First-principles data

| formula | space group | case | method | remark | result |
|---|---|---|---|---|---|
| loss of one H atom from adsorbed C2H5 to the Ru(10-11) surface, leaving C2H4* and H* | - | - | optB88-vdW//rev-vdW-DF2 | the same calculation in rev-vdW-DF2 missed its lab check | activation energy from the adsorbed reactant 0.31 eV |
| bond scission in CH4* yielding CH3* + H* on hexagonal MoSi2(10-11) terminated by Si atoms | - | - | rev-vdW-DF2 | this method missed its lab check | activation energy from the adsorbed reactant 1.45 eV; transition-state energy relative to the gas-phase reactant 1.29 eV |
| OH-terminated amorphous SiO2 (4.1 OH nm⁻²) | - | band of the O-H stretch of hydrogen-bonded OH bonded to Si (the higher in wavenumber of 2 such; 2 modes per cell) at the reacting site after the step O-SiHCl2* + H2O → O-SiHCl(OH)* + HCl (earlier: SiHCl3 binds at O-H and loses Cl as HCl), cell area 1.5 nm² | rev-vdW-DF2 | not checked against measurements; one small patch, and a learned potential made the glass; the product may have lower forms | absolute IR intensity A per cell (E-field perpendicular to the surface) 93 km/mol |
| (Sc, Ta)-codoped t-ZrO2 (P42/nmc) with dopants on 6.25% and 6.25% of cation sites, respectively | - | zero external stress, random alloy modelled by one Zr28Sc2Ta2O64 SQS | r2SCAN meta-GGA | not checked against measurements | mean high-frequency relative permittivity 5.08 |
| zincblende BP | - | silicon at the boron position (Si_B) | HSE06 hybrid DFT | a further charge may be stable; this method missed its lab check | highest thermodynamically stable charge state 1 e; lowest stable charge state q 0.00 e |
| pair of neutral Kr and Pb atoms in vacuum | - | most stable electronic state found within the spin-unrestricted approach | scalar-relativistic r2SCAN | - | number of excess majority-spin electrons at a distance of 0.35 Å 2; number of excess majority-spin electrons at a distance of 0.4 Å 2; number of excess majority-spin electrons at a distance of 0.45 Å 4; number of excess majority-spin electrons at a distance of 0.5 Å 4; number of excess majority-spin electrons at a distance of 0.6 Å 4; number of excess majority-spin electrons at a distance of 0.7 Å 2 |
| amorphous In-Ga-Zn-O (In:Ga:Zn = 3:1:1) | - | Zn atom (bonded to 4 O; 2.47 Å from the defect) at an O vacancy (charge 0; the missing O was bonded to 2 In, 1 Ga and 1 Zn; nearest metals In at 1.4 Å, Ga at 1.7 Å, Zn at 2.5 Å, In at 2.5 Å and In at 3.7 Å) | r2SCAN meta-GGA | such values missed their lab check; a learned potential made the glass | C_Q(⁶⁷Zn) -29.3 MHz; ηQ 0.48 |
| AlCl3 adsorbed at the bare (001) face of monoclinic HfO2 | - | molecularly adsorbed at 0.95 per nm² | RPBE-D3//r2SCAN+rVV10 | not checked against measurements; the surface is metastable, as it has a lower form; at best metastable, as a reacted form is lower in r2SCAN+rVV10 | Ead referenced to 0.5 Al2Cl6 -1.98 eV |
| MFM capacitor at V = 0 (film: Pca21 HfO2 (001), both electrodes: RuO2 (100) with O termination) | - | 8 cation planes thick, rutile RuO2 strained to fit the film, abrupt single-domain model, polarization counted from cubic fluorite | LDA on r2SCAN+rVV10 geometries | the same calculation in HSE06 missed its lab check; an electrode reconstructed; sensitive to spin | Φn (P pointing away from the interface) 3.47 eV; electron barrier height for polarization directed toward the interface 1.93 eV; EF − EV at the interface that the polarisation points away from 0.79 eV; p-type SBH (polarization into the interface) 2.33 eV |
| single water molecule incorporated molecularly or as two hydroxyl groups in amorphous indium gallium zinc oxide (In:Ga:Zn = 1:1:4) | - | mean over sites beside voids, Fermi level at the conduction band minimum, against water vapour | r2SCAN meta-GGA | a learned potential made the glass; not checked against measurements, and a related check on crystals missed; without dispersion | formation energy (charge 0, as two hydroxyls) -1.31 eV; formation energy (charge 0, as a whole molecule) -0.68 eV |
| 180° domain wall on the (110) plane of Pca2_1 Hf0.5Zr0.5O2 | - | a twin that exchanges a and b, by the operation (b,a,-c), cations ordered in planes that alternate along c | r2SCAN+rVV10 | - | lav(Hf), domain interior 2.144 Å; lav(Zr), domain interior 2.159 Å; Hf mean bond length (domain wall) 2.138 Å; Zr mean bond length (domain wall) 2.177 Å; mean bond length lav of Zr at the top of the barrier to domain-wall motion 2.184 Å; mean bond length lav of Hf at the top of the barrier to domain-wall motion 2.184 Å |
| gas-phase dissociation HfCl3(OtBu)⁻ → HfCl3 + OtBu⁻ | - | - | ωB97M-V//ωB97X-D3(BJ) | not checked against measurements | reaction energy for dissociation at 0 K 4.36 eV |
| gaseous SiH2Et2 | - | name: diethylsilane | ωB97M-V without VV10//ωB97X-D3(BJ) | not checked against measurements | mean static electronic polarizability volume α′ 11.7 Å^3 |
| gaseous TiH2Cl2⁺ | - | doublet, rearranged, cation of: dichlorodihydridotitanium | ωB97X-D3(BJ) | - | Hirshfeld spin population ρ_spin of each Cl -0.01 |
| In2O3 with an amorphous structure | - | O atom (bonded to 3 In; 2.81 Å from the defect) at interstitial H (charge -1; as a hydroxyl; nearest metals In at 2.6 Å, In at 2.7 Å, In at 3.0 Å, In at 3.1 Å and In at 3.2 Å) | HSE06 on r2SCAN geometries | such values missed their lab check; a learned potential made the glass; it may ionize in a larger cell; metals trap two of the electrons, and in HSE06 such forms are almost never as stable as charge +1; includes a lasting rearrangement of the glass | ¹⁷O QCC (C_Q) 5.65 MHz |
| amorphous In-Ga-Zn-O (In:Ga:Zn = 3:1:2) | - | O atom (bonded to 2 In and 1 Ga at 1.81 to 2.14 Å), pristine, quenched model 1 | LAK on r2SCAN geometries | such values missed their lab check; a learned potential made the glass | ¹⁷O QCC (C_Q) 4.45 MHz |
| Si dangling orbital (•Si≡Ge2O) in the near-interface region of HfO2/SiO2 on (001)-oriented Si0.75Ge0.25 strained to the Si lattice | - | 0.4 Å into the Si0.75Ge0.25 from interface 4, the lower (001) face of Si0.75Ge0.25 against SiO2, total charge 0, reaction: Si-H + NH3 → Si-NH2 + H2 | HSE06 hybrid DFT | one path at one site in one model; the molecule starts bonded to another atom; not checked against measurements | energy of the initial state with respect to a lone neutral passivated site and a free NH3 molecule -1.29 eV |
| gaseous AsMe | - | name: methylarsenic | binary-encounter-Bethe (BEB) theory on Hartree-Fock orbitals with an ωB97M-V threshold | not checked against measurements | rate coefficient for ionization by electron impact (Maxwell–Boltzmann distribution, k_BT_e = 2 eV) 5.3e-16 m³/s; rate coefficient for ionization by electron impact (Maxwell–Boltzmann distribution, k_BT_e = 3 eV) 3.2e-15 m³/s; rate coefficient for ionization by electron impact (Maxwell–Boltzmann distribution, k_BT_e = 5 eV) 1.6e-14 m³/s; rate coefficient for ionization by electron impact (Maxwell–Boltzmann distribution, k_BT_e = 10 eV) 6.5e-14 m³/s |
| Te interstitial impurity inside a free-standing trigonal-prismatic (2H) MoTe2 monolayer | - | - | rev-vdW-DF2 | the same atoms are lower as another defect; an unsure charge correction; such values missed their lab check | (−/2−) level relative to the valence band maximum 1.76 eV; (−/2−) level's depth below the conduction band minimum -0.65 eV; vacuum-aligned ε(-1/-2) -3.32 eV |
| NiAl | Pm-3m | unsupported (111) film with a thickness of 1.07 nm, made, thickness 13 atomic layers, two Al-terminated surfaces, T = 300 K, I ∥ [10-1] | PBEsol on rescaled r2SCAN geometries | not checked against measurements | ballistic conductance normalised to width 9.47 G₀/nm; ballistic conductance per unit area 0.683 ×10¹⁵ S/m²; ballistic conductance per area normalized to the bulk value 0.663; (σ/τ)/(σ/τ)_bulk at equal constant τ 0.676 |
| Re(0001) bearing 8.6 terrace O per nm² | - | etch step *ReO2 + *O → ReO3(g) (the Re is an adatom, and takes O from the terrace), 1.05 nm² surface cell | rev-vdW-DF2//r2SCAN+rVV10 | not checked against measurements | ΔE to the adsorbed final state, prior to desorption 0.67 eV; reaction energy to the most stable adsorbed product state found 0.56 eV |
| wurtzite AlN with 8.33% Ca and 8.33% Si on the cation sublattice | - | (0001) film, +1% biaxial strain, one Al40Ca4Si4N48 SQS | r2SCAN+rVV10 | this method missed its lab check | high-frequency dielectric constant perpendicular to the c axis 4.38; high-frequency dielectric constant parallel to the c axis 4.53 |
| bare W(110) surface | - | C atom (bonded to 3 C and Ru; one of 2 alike) of intact adsorbed tricarbonyl(2,3-dimethylbutadiene)ruthenium, at a coverage of 0.88/nm² | RPBE ΔSCF on r2SCAN+rVV10 geometries | its lab check passed, but had no case like this; at best metastable, as a reacted form is lower; a charge-transfer final state, so the main line may lie higher | carbon 1s electron binding energy below the Fermi level after calibration against a single experimental peak 284.96 eV |
| bare amorphous Al2O3 | - | reaction Al* + 3 HCl(g) + 2 NH3(g) → Al vacancy holding 3 H + AlCl3(NH3)2(g) at a top Al atom (originally bonded to 3 O), 1.11 nm² cell | RPBE//r2SCAN+rVV10 | not checked against measurements; one patch of a glass that a learned potential made | energy change of the overall reaction per etched atom -3.74 eV |
| fragmentation of an isolated RuCl3(OH) molecule into RuCl3⁻ and OH upon electron attachment | - | - | CCSD(T)//ωB97X-D3(BJ) | not checked against measurements; a large triples correction | thermochemical reaction threshold ΔE(0 K) -1.16 eV |
| GaAl7N8 | Cm | interstitial Co, an ordered alloy | r2SCAN with HSE06 band edges | a lower state may be missing; less sure for a partly filled d or f shell; the host's gap may be too narrow | (2+/+) level relative to the valence band maximum 1.32 eV; (2+/+) level's depth below the conduction band minimum 3.91 eV; (+/0) level relative to the valence band maximum 3.80 eV; (+/0) level's depth below the conduction band minimum 1.43 eV; (0/−) level relative to the valence band maximum 4.29 eV; (0/−) level's depth below the conduction band minimum 0.94 eV |
| gaseous LaCl2I | - | name: dichloroiodolanthanum | binary-encounter-Bethe (BEB) theory on Hartree-Fock orbitals with an ωB97M-V threshold | not checked against measurements; Hartree-Fock's electronic state may differ from DFT's | rate coefficient for ionization by electron impact (Maxwell–Boltzmann distribution, k_BT_e = 2 eV) 6e-16 m³/s; rate coefficient for ionization by electron impact (Maxwell–Boltzmann distribution, k_BT_e = 3 eV) 4.8e-15 m³/s; rate coefficient for ionization by electron impact (Maxwell–Boltzmann distribution, k_BT_e = 5 eV) 2.9e-14 m³/s; rate coefficient for ionization by electron impact (Maxwell–Boltzmann distribution, k_BT_e = 10 eV) 1.3e-13 m³/s |
| CaBe2Ge2 | P4/nmm | r2SCAN lattice parameters and atomic positions | r2SCAN with spin–orbit coupling + Boltzmann transport with a constant mean free path | the same calculation in r2SCAN missed its lab check; so anisotropic that a polycrystal's value can lie far from the mean | weak-field ordinary Hall coefficient at 295 K with the magnetic field along the a axis 6.13 ×10⁻¹⁰ m³/C; ordinary weak-field Hall coefficient at 295 K with the field along the c axis (negative for electron-like carriers) 2.06 ×10⁻¹⁰ m³/C; orientationally averaged weak-field ordinary Hall coefficient at 295 K 4.77 ×10⁻¹⁰ m³/C |
| perovskite-phase SrHfO3 with 1 nitrogen and 1 fluorine co-substituted for oxygen in every 8 formula units | - | minimum-energy configuration among those examined, symmetry P1, at zero applied stress | r2SCAN+rVV10 | not checked against measurements | effective coordination number of Hf 5.9; maximum hafnium offset with respect to its site in the ideal structure 0.14 Å; maximum oxygen offset with respect to its site in the ideal structure 0.50 Å; maximum nitrogen offset with respect to its site in the ideal structure 0.44 Å; maximum fluorine offset with respect to its site in the ideal structure 0.47 Å |
| the gas-phase reaction SbH2(NEt2) → SbH2(NHEt) + C2H4 | - | - | r2SCAN-D4//PBE0-D3(BJ) | not checked against measurements | ΔH^‡(298 K), single step 232.6 kJ/mol |
| c-BN | - | V_B, charge state -3, free-carrier scattering neglected | PBEsol (partly with r2SCAN force constants) + T-matrix and Boltzmann transport | the same calculation in r2SCAN missed its lab check on dopants that give free carriers; the defect's scattering is probably a little low; a lower structure may have been missed; this charge state may not be the stable one | critical defect density nc for a 10% loss of lattice thermal conductivity (LTC) at room temperature 8.6e+18 cm⁻³; critical defect density nc for a 50% loss of lattice thermal conductivity (LTC) at room temperature 1.2e+20 cm⁻³ |
| 4H-polytype SiC(11-20) otherwise covered by H | - | reaction H(g) + CH3* → CH4(g) (abstraction by a radical) at a surface Si atom, adjacent C-H group, surface supercell of 1.07 nm² | r2SCAN+rVV10 | - | difference in zero-point energy between the separated products and the separated reactants (products minus reactants) 0.19 eV |